DFT results

compound	space group	system	theory	remark	result
orthorhombic Mn2Fe3Al3(010) slab	Immm	3.9-Å-thick slab	DFT (PBEsol)	doubtful	work function φ 4.7 eV
monoclinic TiCu7Au2	C2/m	-	MACE-MPA-0 (machine-learned potential)	-	E_f -0.1 eV atom⁻¹